InPt6W in P4/mmm, gallium at the indium position, substitution level 1/4 / r²SCAN+SOC (remark: doubtful: it includes the strain energy of another functional's geometry) / ΔE_sub: 0.1 eV
rutile-type iridium oxide, copper at the iridium position, substitution level 1/16 / DFT (LDA) (remark: doubtful: it includes the strain energy of another functional's geometry) / ΔE_sub: 1.1 eV
Ga3In5TeSe7 in P3m1, mercury at the indium position (site 5 of 5), substitution level 1/15 / DFT (LDA) (remark: doubtful: it includes the strain energy of another functional's geometry) / ΔE_sub: 1.1 eV
zinc gallate in Imma, aluminum at the zinc position, substitution level 1/4 / r²SCAN+rVV10 / ΔE_sub: -2.3 eV
B11 AgTi in P4/nmm, tungsten at the silver position, substitution level 1/16 / hybrid DFT (HSE06) / ΔE_sub: 2.7 eV
Gd5Se2O10Br3 in C2/m, indium at the selenium position, substitution level 1/4 / DFT-PBEsol (remark: doubtful: the run may have ended in a false, metastable or unconverged electronic or spin state) / ΔE_sub: 0.7 eV
Ga6InP7 in P1, germanium at the gallium position (site 2 of 3), substitution level 1/12 / r²SCAN+SOC (remark: doubtful) / ΔE_sub: 2.0 eV
gamma-Ta2Ba4O9 in P6_3/m, calcium at the barium position (site 3 of 3), substitution level 1/8 / DFT (r2SCAN) / ΔE_sub: -0.2 eV
In5CoYb in P4/mmm, tin at the indium position (12-fold site), substitution level 1/20 / DFT-PBEsol / ΔE_sub: -0.2 eV
Ga3NiIr4Y2 in C222, aluminum at the gallium position (4-fold site), substitution level 1/9 / hybrid DFT (HSE06) (remark: doubtful: it includes the strain energy of another functional's geometry) / ΔE_sub: -0.5 eV
TaV2Ge6 in C222, Hf substituting for V, 1 in 8 / hybrid DFT (HSE06) / ΔE_sub: -0.7 eV
Al2Pd in Fm-3m, lithium at the aluminum position, substitution level 1/32 / MS-PBEl (remark: doubtful: it includes the strain energy of another functional's geometry) / ΔE_sub: 0.9 eV